crystal  symmetry  functional  result
rhombohedral CaHfSb<sub>2</sub>  R-3m, rhombohedral  r2SCAN+rVV10  shear modulus 37 GPa; Young's modulus 93 GPa
monoclinic Na<sub>3</sub>AlTe<sub>3</sub>  P2<sub>1</sub>/c, monoclinic  HSE06 hybrid DFT  calculated band gap 2.90 eV